formula, system, functional, remark, shortest bond from adsorbate Ru to surface Ru [Å]
"(2,4-dimethylpentadienyl)(ethylcyclopentadienyl)ruthenium adsorbed on bare Ru(0001)", associative (non-dissociative) adsorption at 0.99 nm⁻², rev-vdW-DF2, "partly dissociated, with a bond stretched by over 18%", 2.59